## cubic Li₂TbAl (space group Fm-3m), temperature: 300
a constant relaxation time in PBEsol with spin-orbit coupling results
intrinsic (undoped) thermoelectric power at 300 K: -10 μV/K

## tetragonal HoCuPH (space group P4/nmm)
a constant relaxation time in r²SCAN with spin-orbit coupling results
intrinsic (undoped) thermoelectric power at 300 K: -24 μV/K
n-type Seebeck coefficient S (CRTA, n = 10²⁰ cm⁻³, T = 300 K): -73 μV/K
CRTA Seebeck coefficient α at a p-type carrier density of 10²⁰ cm⁻³ and 300 K: 71 μV/K